DFT results

According to DFT-r2SCAN, V6AuGa [C2/m, monoclinic] has a gallium 4p occupation number per atom of 2.8 and an E_F-referenced center of mass of the occupied Ga 4p partial DOS of -3.47 eV.

At the DFT-r2SCAN level, CdP6N12H4 [Cmce, orthorhombic] shows a principal component of the electric field gradient at the cadmium site of -4.77 ×10²¹ V/m², a quadrupole asymmetry parameter for cadmium of 0.24, a principal component of the electric field gradient at the hydrogen site of 3.33 ×10²¹ V/m², a quadrupole asymmetry parameter for hydrogen of 0.18, a magnitude of e²qQ/h at the H site of 0.230 MHz and a highest pure quadrupole resonance frequency of hydrogen of 0.183 MHz.